Calculated properties

Calculations on an adatom of H on the S face on free-standing monolayer MoSSe (Janus 2H) with r²SCAN+rVV10 yield a charge state with the lowest formation energy at midgap EF of 1 e. Calculations on substitutional Sn on the N site (Sn_N) in freestanding monolayer h-BN with dielectric-dependent range-separated hybrid r²SCAN yield a charge state with the lowest formation energy at midgap EF of 0.00 e, a maximum stable defect charge q_max of 1 e and a minimum stable defect charge q_min of -1 e. Calculations on Hf_W + H adatom pair in a suspended 2H-WSe2 monolayer with HSE06 hybrid DFT yield a charge state with the lowest formation energy at midgap EF of -1 e, a maximum stable defect charge q_max of 0.00 e and a minimum stable defect charge q_min of -1 e. Calculations on Sn_Ga point defect in suspended monolayer GaSe with HSE06 hybrid DFT yield a charge state with the lowest formation energy at midgap EF of 1 e, a maximum stable defect charge q_max of 1 e and a minimum stable defect charge q_min of -1 e. Calculations on Fe on Hf's site in free-standing monolayer 1T-HfS2 with rev-vdW-DF2 yield a charge state with the lowest formation energy at midgap EF of 0.00 e. With rev-vdW-DF2, we obtain for free-standing phosphorene monolayer with B at one P site a charge state with the lowest formation energy at midgap EF of 0.00 e. With dielectric-dependent range-separated hybrid r²SCAN, we obtain for substitutional Nb at the Mo site in a freestanding 2H-MoS2 monolayer under a tensile biaxial strain of 2% (remark: a charge is only barely stable) a charge state with the lowest formation energy at midgap EF of -1 e, a maximum stable defect charge q_max of 1 e and a minimum stable defect charge q_min of -1 e. With dielectric-dependent range-separated hybrid r²SCAN, we obtain for Cu_Pt in free-standing monolayer 1T-PtSe2 a charge state with the lowest formation energy at midgap EF of 0.00 e, a maximum stable defect charge q_max of 1 e and a minimum stable defect charge q_min of -1 e. Calculations on a single S atom adsorbed on free-standing puckered SnS monolayer with dielectric-dependent range-separated hybrid r²SCAN yield a charge state with the lowest formation energy at midgap EF of 0.00 e, a maximum stable defect charge q_max of 2 e and a minimum stable defect charge q_min of -2 e. With HSE06 hybrid DFT, we obtain for Ti adsorbed on free-standing single-layer 2H-MoTe2 a charge state with the lowest formation energy at midgap EF of 1 e, a maximum stable defect charge q_max of 2 e and a minimum stable defect charge q_min of -1 e. With r²SCAN+rVV10, we obtain for Sn_Se in a puckered SnSe single layer without substrate a charge state with the lowest formation energy at midgap EF of 0.00 e. With r²SCAN+rVV10, we obtain for Cr_W + H adatom pair in a suspended 2H-WS2 monolayer a charge state with the lowest formation energy at midgap EF of 0.00 e. With r²SCAN+rVV10, we obtain for Cl on Te's site in free-standing monolayer 2H-WTe2 a charge state with the lowest formation energy at midgap EF of 1 e. With rev-vdW-DF2, we obtain for P_Se in a puckered GeSe single layer without substrate a charge state with the lowest formation energy at midgap EF of -1 e. With HSE06 hybrid DFT, we obtain for C_Cl in free-standing monolayer β-ZrNCl (remark: a further charge may be stable; a charge is only barely stable) a charge state with the lowest formation energy at midgap EF of 1 e, a maximum stable defect charge q_max of 2 e and a minimum stable defect charge q_min of -1 e. With dielectric-dependent range-separated hybrid r²SCAN, we obtain for S_Se point defect in suspended monolayer InSe a charge state with the lowest formation energy at midgap EF of 0.00 e and a single stable charge state of 0.00 e. Calculations on F_S in free-standing monolayer 1T-ZrS2 with r²SCAN+rVV10 yield a charge state with the lowest formation energy at midgap EF of 1 e. Calculations on F_Se substitutional impurity in unsupported Janus monolayer WSSe with 2H structure with HSE06 hybrid DFT yield a charge state with the lowest formation energy at midgap EF of 0.00 e, a maximum stable defect charge q_max of 1 e and a minimum stable defect charge q_min of -1 e. With HSE06 hybrid DFT, we obtain for the V_Mo–Vac_Se defect complex in free-standing monolayer 2H-MoSe2 a charge state with the lowest formation energy at midgap EF of -1 e, a maximum stable defect charge q_max of 0.00 e and a minimum stable defect charge q_min of -1 e. With rev-vdW-DF2, we obtain for Ag on Pd's site beside a vacancy of Se in free-standing monolayer PdSe2 (pentagonal) a charge state with the lowest formation energy at midgap EF of 0.00 e. Calculations on a vacancy of S in free-standing monolayer 1T-PtS2 with dielectric-dependent range-separated hybrid r²SCAN yield a charge state with the lowest formation energy at midgap EF of 0.00 e, a maximum stable defect charge q_max of 1 e and a minimum stable defect charge q_min of -1 e. Calculations on C_Te point defect in suspended monolayer GaTe with dielectric-dependent range-separated hybrid r²SCAN (remark: a charge is only barely stable) yield a charge state with the lowest formation energy at midgap EF of -1 e, a maximum stable defect charge q_max of 1 e and a minimum stable defect charge q_min of -1 e. With dielectric-dependent range-separated hybrid r²SCAN, we obtain for Bi adsorbed on free-standing single-layer GaS a charge state with the lowest formation energy at midgap EF of 0.00 e, a maximum stable defect charge q_max of 1 e and a minimum stable defect charge q_min of -1 e. With r²SCAN+rVV10, we obtain for O_S in free-standing monolayer penta-PdS2 a charge state with the lowest formation energy at midgap EF of 0.00 e.